Calculated properties

r2SCAN run on Ag diffusion along the coincidence interface of Cu(111) with C-terminated 3C-SiC(-1-1-1), 13:9 lattice match, 13.9° rotation, strains of -1.4% and -1.4% in SiC (remark: this method missed its lab check; an idealized interface) finished: Q along [-101] (formation + migration) = 1.29 eV, Q along [1-21] (formation + migration) = 1.29 eV, activation energy difference relative to bulk diffusion, along the easiest direction = -0.51 eV, activation energy in the easiest direction minus the bulk value, plus the segregation energy = -0.55 eV
ωB97X-D3(BJ) run on gas-phase abstraction Ta((CH3)3CN)(N(CH3)2)3 + CH3 → Ta((CH3)3CN)(CH3NCH2)(N(CH3)2)2 + CH4 finished: entropy of activation at 298 K and 1 bar (doublet pathway, from separated reactants) = -127.9 J/(mol K), zero-point vibrational energy contribution to the enthalpy of activation from separated reactants along the doublet path = -2.6 kJ/mol
HSE06 run on interstitial H in the HfSiO4/Si(001) interface region, 0.6 Å into the Si from interface 1, the upper (001) face of Si against HfSiO4, bonded to 1 O at charge +1, bonded to 2 Hf at charge -1 (remark: one site in one model; its depth differs with its charge) finished: net spin magnetic moment in charge state +1 = 0.00 Bohr magnetons, nearest-neighbor distance of the H atom, to O, charge state +1 = 0.969 Å, IAO charge of the H atom, charge state +1 = 0.41 e
G0W0@ωB97X-D3(BJ)//ωB97X-D3(BJ) run on gaseous RuH(PF3)2, name: hydridobis(trifluorophosphine)ruthenium (remark: not checked against measurements) finished: ionisation energy of occupied level 1, counted from the highest, degenerate levels grouped = 7.6 eV, ionisation energy of occupied level 2, counted from the highest, degenerate levels grouped = 9.2 eV, ionisation energy of occupied level 3, counted from the highest, degenerate levels grouped = 9.5 eV, ionisation energy of occupied level 4, counted from the highest, degenerate levels grouped = 9.8 eV, ionisation energy of occupied level 5, counted from the highest, degenerate levels grouped = 10.1 eV, ionisation energy of occupied level 6, counted from the highest, degenerate levels grouped = 12.3 eV
r2SCAN run on a-InGaZnO (In:Ga:Zn = 1:3:6), O atom (bonded to 1 Ga and 3 Zn; 2.94 Å from the defect) at an O vacancy holding two H (charge 0; as two H on metals; the missing O was bonded to 4 Zn; nearest metals Zn at 1.8 Å, Zn at 2.1 Å, Zn at 2.4 Å, Zn at 2.8 Å and Ga at 3.4 Å) (remark: not checked against measurements; a learned potential made the glass; with the core hole its sign may differ) finished: initial-state oxygen 1s core-electron binding energy minus its mean value in the film without defects = 0.46 eV, initial-state oxygen 1s core-electron binding energy minus that of the same atom without the defect = 0.15 eV
rev-vdW-DF2 run on Si/Ti-terminated Ti5Si3(0001) with adsorbed CH4 (remark: this method missed its lab check; the program warned about an electronic state) finished: adsorption energy (negative values indicate binding) = -0.24 eV
r2SCAN on HSE06 geometries run on monoclinic zirconia, pair made of a native O interstitial and Ta replacing Zr, charge 0, spin 1/2, about C1 symmetry, nucleus: O with 3 Zr at 2.06 to 2.12 Å, 4.4 Å from the atom with the most spin (remark: this charge is never the stable one) finished: electric quadrupole interaction constant eQV_zz/h of O-17 = -0.68 MHz, Voronoi spin population of the atom = 0.021 electrons
r2SCAN run on zinc-blende InP in F-43m, Be on In's site next to Se on P's site, charge 0 (remark: such values missed their lab check, which had only other elements; one k-point can split like atoms by about 0.3 eV) finished: P 2p core-electron binding energy shift ΔCEBE referenced to defect-free bulk (initial-state model, mean of 3 atoms at a distance of 2.8 Å from the defect centre) = -0.17 eV, In 3d core-electron binding energy shift ΔCEBE referenced to defect-free bulk (initial-state model, mean of 3 atoms at a distance of 3.4 Å from the defect centre) = 0.35 eV, In 3d core-electron binding energy shift ΔCEBE referenced to defect-free bulk (initial-state model, mean of 5 atoms at a distance of 4.2 Å from the defect centre) = -0.01 eV, In 3d core-electron binding energy shift ΔCEBE referenced to defect-free bulk (initial-state model, mean of 3 atoms at a distance of 5.0 Å from the defect centre) = -0.06 eV, P 2p core-electron binding energy shift ΔCEBE referenced to defect-free bulk (initial-state model, mean of 2 atoms at a distance of 5.4 Å from the defect centre) = 0.10 eV